Computed values

ordered Cs0.5Na0.25Li0.25HO (No. 8); r2SCAN meta-GGA (remark: doubtful: it includes the strain energy of another functional's geometry); mixing energy relative to CsNaH2O2 and CsLiH2O2 in the Pm structure: -2.297 meV atom⁻¹